Computed values

formula; symmetry; case; functional; remark; result
wurtzite aluminium nitride; -; B atom occupying a N lattice site, net charge -2 per defect, number density 1 x 10^20/cm^3, scattering by free charge carriers excluded; HSE06 (partly with r2SCAN force constants) + T-matrix and Boltzmann transport; "the same calculation in r2SCAN missed its lab check on dopants that give free carriers; the defect's scattering is probably a little low; the change in the bonds probably reaches beyond the atoms calculated"; "in-plane (⊥ c) lattice thermal conductivity at room temperature 195 W/m·K; c-axis lattice thermal conductivity κ_L at room temperature 178 W/m·K"
CH3NHCH2CH2* → CH3NHCH2CH* + H* on Ni/Si-terminated NiSi(111); -; -; harmonic transition-state theory on rev-vdW-DF2; this method missed its lab check on barriers; "log10(k_1/s⁻¹), forward step, T = 200 °C -2.4; log10(k_1/s⁻¹), forward step, T = 300 °C 0.3; log10(k_1/s⁻¹), forward step, T = 400 °C 2.2; lg(k_rev/s⁻¹) at 300 °C, site-normalised, unit coverages -2.3"
a-Si3N4 with an areal density of 4.3 per nm² for NH2 and 4.3 per nm² for NH; -; "reaction C2H2N3* + H2 → triazole + H* at a full inhibitor layer of 1,2,4-triazole (bound by triazole + NH2* → C2H2N3* + NH3; 3.4 per nm²), slab cell with a surface area of 1.16 nm²"; r2SCAN+rVV10; "this method missed its lab check on layers' densities and losses; its edge-sharing tetrahedra may be unusually reactive; one patch of a glass that a learned potential made; the slab has a lower form"; "activation energy from the adsorbed state 3.15 eV; saddle-point energy relative to the isolated reactants 3.04 eV; E(separated products) − E(separated reactants) 0.89 eV"
SiCl(CH3)3* → SiCl(CH3)2* + CH3* on Mo(110); -; -; rev-vdW-DF2; "this method missed its lab check; the path may rise further; only an estimate, as no saddle converged; a reactant or product has no intact minimum; further bonds break past the saddle"; "activation barrier relative to the adsorbed reactant 0.42 eV; transition-state energy relative to the gas-phase reactant -0.26 eV"
post-reactive complex in the gas-phase reaction of RuF5 with N2H4 to give Ru(NH2NH)F4 and HF; -; spin multiplicity 4; ωB97X-D3(BJ); spin-contaminated; "r_Ru–F (bond cleaved in the reaction) 3.72 Å; Ru–F Mayer BO (bond cleaved in the reaction) 0.00; r_H–N (bond cleaved in the reaction) 2.91 Å; H–N Mayer BO (bond cleaved in the reaction) 0.00; Ru–N distance (bond formed in the reaction) 2.20 Å; Mayer bond order of the Ru–N bond formed in the reaction 0.76"
self-trapped hole center in the peroxide configuration (q = +2) in amorphous In-Ga-Zn oxide (3:1:2 cation ratio); -; on atoms within a few Å of an O site at the top of the valence band, originally bonded to Ga at 1.86 Å, Zn at 1.98 Å, Zn at 2.16 Å, In at 2.21 Å; HSE06; "a learned potential made the glass; not checked against measurements, and a related check on crystals missed; one site in one model"; "E_CBM - E(2+/0) 1.23 eV; E(2+/0) - E_VBM 0.93 eV"
diamond cubic Si; Fd-3m; Mn on Si's site, net spin 2 μB at charge +1 and 3 μB at charge 0; r²SCAN; "may be a broken-symmetry spin state; from an extrapolated curve; such barriers missed their lab check, and real ones can be far lower"; height of the crossing point above the initial-state minimum in the configuration coordinate diagram, hole capture at q = 0 0.01 eV
gaseous AlI3; -; name: aluminium triiodide; ωB97X-D3(BJ); -; "Al Hirshfeld charge 0.35 e; Hirshfeld net atomic charge on each iodine -0.12 e"
CH3C adlayer/TiSi(210) (Si-terminated, b < c < a); -; lateral cell area: 0.97 nm²; RPBE//rev-vdW-DF2; not checked against measurements; "adsorbate formation energy averaged over the layer, 7.2 nm⁻², with chemical potentials set by CH4(g) and H2(g) 2.83 eV; adsorbate formation energy averaged over the layer, 8.2 nm⁻², with chemical potentials set by CH4(g) and H2(g) 2.94 eV"
germanium (Ge); Fd-3m, no. 227; Ge_i at the 90° Shockley partial, Burgers vector 1/6⟨112⟩, line along ⟨110⟩, glide plane (111), core structure: glide set, with the double-period reconstruction, one defect per 16.1 Å of line; HSE06 on r2SCAN geometries; "the same calculation in r2SCAN missed its lab check in Si; an electronic state is unsure"; defect–dislocation interaction energy at defect charge q = 0, with attraction counted as positive 2.06 eV
the reactant complex of the gas-phase reaction HfCpCl3 + SiF(OSiH3)3 → HfCpCl2F + SiCl(OSiH3)3; -; "singlet; second reactant: a molecular model of a fluoride; surface modeled: silica"; r2SCAN-D4//ωB97X-D3(BJ); not checked against measurements; enthalpy relative to the separated reactants at 298 K -23.4 kJ mol⁻¹
NHNH(ads) → 2 NH(ads) on W(110); -; -; RPBE//rev-vdW-DF2; not checked against measurements; ΔE_rxn (species adsorbed separately) -2.53 eV